DFT results

DFT (r2SCAN) run on CsH₂PO₂ (space group Pnma) finished: electron occupation of the 2p subshell per oxygen atom = 5.1, band center ε_2p − E_VBM of occupied O states = -1.62 eV
DFT (r2SCAN) run on Ga₂Rh₃Ti (space group P4/mmm) finished: electron occupation of the 3d subshell per titanium atom = 2.7, centre of gravity of the occupied Ti 3d states with respect to the Fermi energy = -2.49 eV, electron occupation of the 4d subshell per rhodium atom = 8.4, centre of gravity of the occupied Rh 4d states with respect to the Fermi energy = -3.07 eV, electron occupation of the 4s subshell per gallium atom = 1.0, centre of gravity of the occupied Ga 4s states with respect to the Fermi energy = -7.95 eV